Computed values

r2SCAN meta-GGA gives Pb2CuIn3S7 in Cm a static dielectric constant of 38.2.

r2SCAN meta-GGA predicts that LaNi4In in Cmmm has a density of 8.55 g/cc, an E_hull (compound itself excluded from the hull) of 25 meV/atom, a cohesive energy (E_coh) of 4.42 eV atom⁻¹ and a density of states at the Fermi energy of 0.50 per eV per atom.